Computed values

TASK predicts that Mg3Zn3S4Se2 in P3m1 has a calculated largest spacing between adjacent energy levels near the Fermi level of 3.730 eV and a calculated energy gap between occupied and unoccupied states of 3.730 eV.
r2SCAN predicts that a neutral O interstitial in LiLa₂RuO₆ in P2₁/c (40-atom cell) (remark: not the ground state) has a net spin magnetisation per cell of 12 Bohr magnetons.
PET-MAD-S 1.6 (machine-learned potential) predicts that FrCdP in P4/nmm has an atomic volume of 31.7 Å³/atom.
r2SCAN gives Pd at the vanadium position in zircon lutetium orthovanadate (1 in 6) a net spin magnetisation per cell of 1 Bohr magnetons and a maximum atom-resolved spin moment of 0.322 Bohr magnetons.
r2SCAN predicts that ordered Cd₀.₅Hg₀.₅In₄Sb₄Se in Cm has a ΔEf of -0.28 eV/atom.
r2SCAN predicts that a (100) slab of Al₂BAs₃ in I4̄m2 (9.4 Å film) has an ionization potential (IP) of 5.01 eV.
r²SCAN+D3(BJ) predicts that Sb substituting for Se (site 3 of 7) in Ta2W2SSe7 in P3m1 (1 in 21) has a density of states within about 0.4 eV of the Fermi energy of 0.483 states/eV per atom.
PBEsol+DMFT predicts that RhZnSn in F-43m has a calculated Eg of 0.00 eV.